DFT results

At the r2SCAN+rVV10 level, tetragonal ZrPSe (space group P4/nmm) shows a ρ of 5.69 g/cm3, a formation energy ΔE$_{cp}$ relative to the most competing phases of 14 meV/atom, an E$_{coh}$ of 5.40 eV atom⁻¹ and an electronic density of states at the Fermi level N(E$_{F}$) of 0.24 per eV per atom.
At the r²SCAN level, rhombohedral RhTlSe$_{2}$ (space group R-3m) shows a ρ of 8.46 g/cm3, an E$_{coh}$ of 3.61 eV atom⁻¹ and an electronic density of states at the Fermi level N(E$_{F}$) of 0.291 per eV per atom.
According to r²SCAN, tetragonal zinc sulfate (space group I-4) has a ρ of 2.99 g/cm3, a formation energy ΔE$_{cp}$ relative to the most competing phases of 15 meV/atom and an E$_{coh}$ of 4.18 eV atom⁻¹. Experiment gives ZnSO4 (Pnma) a density of 3.8 g/cm³ and a cohesive energy of 2389 kJ/mol (standard enthalpy of atomisation at 298 K).
At the r²SCAN level, orthorhombic Ni$_{3}$Sb (space group Pmmn) shows a ρ of 9.87 g/cm3, a formation energy ΔE$_{cp}$ relative to the most competing phases of 27 meV/atom, an E$_{coh}$ of 4.23 eV atom⁻¹ and an electronic density of states at the Fermi level N(E$_{F}$) of 0.70 per eV per atom.
At the GGA-PBEsol level, hexagonal CdCaSi (space group P6$_{3}$/mmc) shows a ρ of 4.46 g/cm3 and an electronic density of states at the Fermi level N(E$_{F}$) of 0.15 per eV per atom.
At the r²SCAN level, LiCaH3 (space group Pm-3m) shows a ρ of 1.77 g/cm3 and an E$_{coh}$ of 2.69 eV atom⁻¹.
At the r²SCAN level, rhombohedral In$_{4}$Ir$_{4}$Sc (space group R-3m) shows a ρ of 12.92 g/cm3, a formation energy ΔE$_{cp}$ relative to the most competing phases of 42 meV/atom, an E$_{coh}$ of 5.11 eV atom⁻¹ and an electronic density of states at the Fermi level N(E$_{F}$) of 0.51 per eV per atom.
According to r2SCAN+rVV10, orthorhombic Ag$_{8}$Ge (space group Cmcm) has a ρ of 10.19 g/cm3, a formation energy ΔE$_{cp}$ relative to the most competing phases of 53 meV/atom, an E$_{coh}$ of 3.22 eV atom⁻¹ and an electronic density of states at the Fermi level N(E$_{F}$) of 0.26 per eV per atom.
According to r²SCAN, HoIrSi3 (space group I4mm) has a ρ of 8.68 g/cm3 and an electronic density of states at the Fermi level N(E$_{F}$) of 0.25 per eV per atom.
According to r2SCAN+rVV10, Cs6PdAu2 (space group P-31m) has a ρ of 3.67 g/cm3, a formation energy ΔE$_{cp}$ relative to the most competing phases of 92 meV/atom, an E$_{coh}$ of 1.92 eV atom⁻¹ and an electronic density of states at the Fermi level N(E$_{F}$) of 0.53 per eV per atom.
According to r²SCAN, PrRh6Ge4 (space group P-6m2) has a ρ of 10.12 g/cm3, a formation energy ΔE$_{cp}$ relative to the most competing phases of -40 meV/atom and an electronic density of states at the Fermi level N(E$_{F}$) of 0.35 per eV per atom.
At the r2SCAN+rVV10 level, niobium shows a ρ of 8.64 g/cm3, an E$_{coh}$ of 6.77 eV atom⁻¹ and an electronic density of states at the Fermi level N(E$_{F}$) of 1.401 per eV per atom. Experimentally, Nb (Im-3m) has a density of 8.57 g/cm³ (cubic, 298 K) and a cohesive energy of 7.5 eV per atom (298 K).
At the r²SCAN level, cubic FeSi$_{53}$ (space group F-43m) shows a ρ of 2.35 g/cm3, a formation energy ΔE$_{cp}$ relative to the most competing phases of 62 meV/atom, an E$_{coh}$ of 4.62 eV atom⁻¹ and an electronic density of states at the Fermi level N(E$_{F}$) of 0.05 per eV per atom.
At the r²SCAN level, monoclinic Fe$_{2}$SiP (space group P2$_{1}$) shows a ρ of 6.61 g/cm3, a formation energy ΔE$_{cp}$ relative to the most competing phases of 119 meV/atom, an E$_{coh}$ of 4.59 eV atom⁻¹ and an electronic density of states at the Fermi level N(E$_{F}$) of 0.07 per eV per atom.
According to r²SCAN, tetragonal Mg$_{4}$YPr (space group P4/nmm) has a ρ of 3.43 g/cm3, a formation energy ΔE$_{cp}$ relative to the most competing phases of 8 meV/atom and an electronic density of states at the Fermi level N(E$_{F}$) of 0.45 per eV per atom.
According to GGA-PBE, hexagonal lithium monoboride (space group P6$_{3}$/mmc) has a ρ of 1.36 g/cm3, a formation energy ΔE$_{cp}$ relative to the most competing phases of -11 meV/atom, an E$_{coh}$ of 4.10 eV atom⁻¹ and an electronic density of states at the Fermi level N(E$_{F}$) of 0.18 per eV per atom.